With r²SCAN, we obtain for the (010) Ni2GeSi surface (space group Pmn21, #31) (Ge termination above 2 Ni) a WF of 4.8 eV. With r²SCAN, we obtain for the (100) surface of Ca2Mg2In2N (space group I41/amd) (ending in Ca2Mg2In2N over Ca2Mg2In2N) a WF of 3.4 eV. Calculations on the (10-10) Sc3IrGa5 surface (space group P-62m, #189) (Sc termination above Ga) with r²SCAN yield a WF of 3.7 eV. With r²SCAN, we obtain for the (110) La4Os6O19 surface (space group I23, #197) (O termination above La2O3) a WF of 3.5 eV. With r²SCAN, we obtain for the (101) surface of MoSi2-type Hf2Cu (space group I4/mmm) (ending in Cu over Hf) a WF of 4.1 eV. Calculations on the (110) surface of Sr2Pt2In (space group C2/c) (ending in half a plane of Sr over Pt) with r²SCAN yield a WF of 2.2 eV. With r²SCAN, we obtain for the (010) surface of Sc5As4Te (space group Immm) (ending in Sc5As4Te over Sc5As4Te) a WF of 3.8 eV. With r²SCAN, we obtain for the (102) Rb2In3 surface (space group I4/mmm, #139) (RbIn2 termination above Rb2In2) a WF of 2.0 eV. Calculations on the (110) Ta12NbO33 surface (space group C2, #5) (a half-occupied layer of O termination above 2 O and O) with r²SCAN yield a WF of 7.3 eV. Calculations on the (100) Sr2NiPt3Al4 surface (space group P-4m2, #115) (SrPt2Al2 termination above SrNiPtAl2) with r²SCAN yield a WF of 3.7 eV. With r²SCAN, we obtain for the (110) Zr3Zn3C surface (space group Fd-3m, #227) (a half-occupied layer of ZnC termination above 2 Zr) a WF of 3.4 eV. With r²SCAN, we obtain for the (110) surface of PrV2Al20 (space group Fd-3m) (ending in 1.5 Al (out of 5 Al) over half a plane of VAl, 2 Al, 3.5 Al (out of 5 Al) and PrVAl5) a WF of 4.3 eV. Calculations on the (100) RuGa3 surface (space group P42/mnm, #136) (RuGa2 termination above RuGa2) with r²SCAN yield a WF of 4.4 eV. With r²SCAN, we obtain for the (10-11) Ca2PtZn6 surface (space group P-3m1, #164) (Ca termination above Zn) a WF of 2.6 eV. Calculations on the (100) Sr4Fe3RuO12 surface (space group P4/mmm, #123) (a half-occupied layer of O termination above Sr2FeRuO2) with r²SCAN yield a WF of 5.1 eV. With r²SCAN, we obtain for the (100) Y3InN surface (space group Pm-3m, #221) (YIn termination above Y2N) a WF of 3.2 eV.